Calculated properties

According to PBE0-D3(BJ)/SMD//B3LYP-D4 with no outer waters, the aqueous conversion of [WO(C6H4O2)(C6H5O2)2] (distorted octahedral, singlet, ligand bound by 4 phenolic O and 1 phenolic OH, protonated at coordinated phenolic O and phenolic O) to [WO(C6H4O2)(C6H5O2)2(H2O)] (octahedral, singlet, ligand bound by 4 phenolic O, protonated at phenolic O ×2) (balanced by liquid water; ligand, in any protonation state: catecholate) (remark: not checked against measurements) has a standard Gibbs free energy change at 25 °C of 15.8 kJ mol⁻¹. According to rev-vdW-DF2, the band of the O-H stretch of weakly hydrogen-bonded OH bonded to Si (the lower in wavenumber of 2 such; 2 modes per cell) at the reacting site after the step O-H* + RuCpEt(CO)2 → O-Ru(C5H5)(CO)2* + C2H6 on α-cristobalite SiO2(101) with 4.9 single silanols per nm² (1.6 nm² cell) (remark: the product may have lower forms) has an average interatomic distance in the bonds that stretch of 0.977 angstrom.